{"compound": "KFeO₂", "space_group": "No. 33", "system": "transition: Néel", "method": "r2SCAN disordered spins, mean field", "molecular-field Néel point from a spin-disorder calculation [K]": 1692}
{"compound": "CeRh₂In", "space_group": "No. 225", "method": "DFT-PBE", "volume [A^3/atom]": 19.2}
{"compound": "Pd₂Ga", "space_group": "No. 139", "method": "DFT-r2SCAN", "magnetic moment per atom [μB per atom]": 0.00}
{"compound": "Mg₂Os₄IrSi₃", "space_group": "No. 160", "method": "DFT-r2SCAN", "magnetic moment per atom [μB per atom]": 0.00}
{"compound": "RbMgAuSe2", "space_group": "Cmme", "method": "DFT-r2SCAN", "formation energy per atom [eV/atom]": -1.11}
{"compound": "NaB₃O₅", "space_group": "No. 15", "method": "r2SCAN+rVV10", "shear modulus μ [GPa]": 47, "E [GPa]": 113}
{"compound": "WMn2Co4Ge", "space_group": "I41/amd", "method": "DFT-r2SCAN", "volume [A^3/atom]": 12.2}
{"compound": "full-Heusler MgPd₂Sb", "method": "DFT-r2SCAN", "crystallographic density D_x [g/cm3]": 8.72, "decomposition energy (negative if stable) [meV per atom]": 31, "cohesive energy [eV/atom]": 3.71, "electronic DOS g(E_F) [per eV per atom]": 0.30}
{"compound": "BeV₂O₆", "space_group": "No. 96", "method": "DFT-HSE06", "computed band gap E_g [eV]": 4.18}
{"compound": "Cd2SnS4", "space_group": "Imma", "system": "compare: mixture", "method": "DFT (LDA)", "DFT-LDA atomic volume [A^3/atom]": 22.15, "formation energy in the local density approximation [eV/atom]": -0.515}
{"compound": "Na₃CrF₆", "space_group": "No. 14", "method": "DFT-PBE", "crystallographic density D_x [g/cm3]": 3.02, "decomposition energy (negative if stable) [meV per atom]": -38, "cohesive energy [eV/atom]": 4.21}
{"compound": "TlLuHgSe₃", "space_group": "No. 63", "method": "DFT-HSE06", "computed band gap E_g [eV]": 2.06}
{"compound": "MgMnF₄", "space_group": "No. 109", "method": "DFT-r2SCAN", "maximum magnetic moment on an individual atom [μB]": 4.19, "magnetisation μ_0M [T]": 0.00, "energy by which FM order is favored over the best competing order [meV per magnetic atom]": -15.9}
{"compound": "MnFe₅N₂", "space_group": "No. 5", "method": "DFT-r2SCAN", "formation energy per atom [eV/atom]": -0.06}
{"compound": "TaNbO₅", "space_group": "No. 9", "method": "r2SCAN+rVV10", "computed band gap E_g [eV]": 3.32}
{"compound": "KMgBi", "space_group": "P4/nmm", "method": "DFT-PBE", "formation energy per atom [eV/atom]": -0.49}
{"compound": "TiRePdAl", "space_group": "F-43m", "method": "DFT-r2SCAN", "crystallographic density D_x [g/cm3]": 10.47, "cohesive energy [eV/atom]": 5.53, "electronic DOS g(E_F) [per eV per atom]": 0.133}
{"compound": "SrReO3", "space_group": "R-3c", "system": "spins: c", "method": "r2SCAN with spin-orbit coupling", "signed inversion gap at the r2SCAN level (positive if normal, negative if inverted) [eV]": 1.43}
{"compound": "Li₄ThGeN₄", "space_group": "No. 11", "method": "DFT-HSE06", "computed E_g^dir [eV]": 2.83}
{"compound": "Pd₆TlAl", "space_group": "No. 123", "method": "DFT-r2SCAN", "crystallographic density D_x [g/cm3]": 11.60, "decomposition energy (negative if stable) [meV per atom]": 36, "cohesive energy [eV/atom]": 4.19, "electronic DOS g(E_F) [per eV per atom]": 0.78}
{"compound": "Li2AlBS4", "space_group": "P21", "method": "DFT-PBE", "crystallographic density D_x [g/cm3]": 2.12, "cohesive energy [eV/atom]": 4.16}
{"compound": "Cd₄Ga₃Al₅S₁₆", "space_group": "No. 82", "method": "r2SCANh", "computed band gap E_g [eV]": 3.85}
{"compound": "Cs2CuScBr6", "space_group": "Fm-3m", "method": "r2SCAN+rVV10", "formation energy per atom [eV/atom]": -1.71}
{"compound": "Ba₂Fe₃NiAs₄", "space_group": "No. 2", "method": "DFT-r2SCAN", "formation energy per atom [eV/atom]": -0.69}